DFT results

Within r2SCAN, a Ga atom (bonded to 4 O; 3.77 Å from the defect) at interstitial H (charge +1; as a hydroxyl; nearest metals Zn at 2.6 Å, In at 2.6 Å, In at 2.7 Å, Zn at 2.9 Å and Zn at 3.1 Å) in low-density a-InGaZnO4 (ρ = 5.24 g/cm³) (remark: not checked against measurements; a learned potential made the glass; without the cell's charged background, about 0.2 eV higher per unit of positive charge; with the core hole its sign may differ) is found to have an initial-state Ga 1s core-level shift (CLS) from the mean Ga binding energy in the defect-free film of -0.12 eV and a defect-induced initial-state shift in the Ga 1s binding energy of the same atom of 0.05 eV.